| Crystal | Symmetry | Case | Theory | Calculated VBM–CBM gap [eV] |
|---|---|---|---|---|
| LiGaPb2O6 | P-31m, no. 162 | (10-10) surface, 18.7 Å film | HSEsol | 1.07 |
| Mg2Au9 | C2/m | (001) surface, 12.4 Å film | DFT (PBEsol) | 0.00 |